DFT results

Formula & Symmetry & Case & Method & Calculated band gap E$_g$ [eV] \\
\hline
ordered Ga$_{0.5}$Al$_{0.5}$Sb & R3m, rhombohedral & (0001)-plane biaxial strain: +1.2% & CAM-B3LYP & 2.91 \\